Simulation summary

Q: What does harmonic transition-state theory on r2SCAN+rVV10//rev-vdW-DF2 give for the reaction MoCp(CO)2(NO)* → MoCp(CO)2* + NO* on Mo(321) precovered with 1.8 (Cp) per nm² (1.67 nm² cell) (remark: the same calculation in rev-vdW-DF2 missed its lab check on clean surfaces' barriers; the saddle has no imaginary mode on a rigid slab; may be too fast, as any rise to the separated fragments isn't counted)?
A: The log10 of the probability of reaction per impinging gas molecule at 300 °C, provided the layer does not block it is 0.0.

Q: What does harmonic transition-state theory on optB88-vdW//rev-vdW-DF2 give for the reaction Ru(C2H5)Cp(CO)2* → Ru(cyclo[CCHCHCHCH])(C2H5)(CO)2* + H* on Ru(0001) precovered with 3.1 C2H5 per nm² (1.59 nm² cell) (remark: the same calculation in rev-vdW-DF2 missed its lab check on clean surfaces' barriers; any barrier to entering the layer is left out; may be too fast, as any rise to the separated fragments isn't counted)?
A: The log10 of the probability of reaction per impinging gas molecule at 300 °C, provided the layer does not block it is 0.0.